{"formula": "α-BaHfO8P2", "xc": "r2SCAN+U ΔSCF, scaled to measurement", "estimated lowest 4f→5d absorption energy of Ce³⁺ [eV]": 4.21}
{"formula": "orthorhombic Ca2Pt2Zn", "sg": "Immm", "case": "neutral V_Pt, in the platinum-rich limit", "xc": "r²SCAN", "formation energy [eV]": 2.50}
{"formula": "Nb2B3", "sg": "Cmcm", "case": "dilute Hf solute", "xc": "r²SCAN", "solution enthalpy ΔH_sol of hafnium [eV]": -2.17, "Hf solution enthalpy at saturation [eV]": 0.10, "V(cell with one Hf solute) − V(pristine cell) [Å³]": 1.8}
{"formula": "trigonal Ca5Nb4O15", "sg": "P-3c1", "xc": "r²SCAN", "calculated energy band gap [eV]": 3.26}
{"formula": "triclinic BiK3O4", "sg": "P-1", "xc": "HSE06", "calculated smallest direct gap [eV]": 2.94, "calculated Eg (with SOC) [eV]": 2.97}
{"formula": "tetragonal Mg2Si2Sm", "sg": "P4/mmm", "xc": "r²SCAN", "elongation of the equilibrium crystal habit": 1.06, "ECS flatness": 1, "average surface energy of the equilibrium crystal shape [J/m²]": 1.01, "formation energy at a particle size of 5 nm [eV per atom]": -0.304, "Wulff crystal sphericity": 0.92}
{"formula": "tetragonal AgGaHg2Te4", "sg": "I-42m", "case": "start: HSE06", "xc": "GW (G0W0 from HSE06)", "calculated energy band gap [eV]": 0.76}
{"formula": "orthorhombic ClO3SeTb", "sg": "Pnma", "case": "(010)-oriented surface", "xc": "DD-RSH-CAM, as a correction to r2SCAN+rVV10", "remark": "4f levels left out", "ionisation energy (DD-RSH-CAM) [eV]": 9.38, "EA (DD-RSH-CAM) [eV]": 1.59}
{"formula": "ScTi5N4", "sg": "C2/m", "xc": "r²SCAN", "surface energy γ of the lowest-energy face in its most stable termination at the nitrogen-rich limit [J/m²]": 1.53, "Φ (lowest-energy face, lowest-energy termination, N-rich limit) [eV]": 2.56}
{"formula": "trigonal BiGaO6Te", "sg": "P312", "case": "(0001)-oriented surface", "xc": "r2SCAN+rVV10", "remark": "may be polar", "surface formation energy [J/m²]": 2.35}
{"formula": "TiSnS3", "sg": "Pnma", "case": "(100) surface", "xc": "r2SCAN+rVV10", "surface formation energy [J/m²]": 0.38}
{"formula": "β-O2Te", "sg": "Pbca", "xc": "r2SCAN+D4", "sliding barrier ΔE_slide [meV/Å²]": 12.75, "sliding energy barrier (higher value if there are two interlayer gaps) [meV/Å²]": 12.75}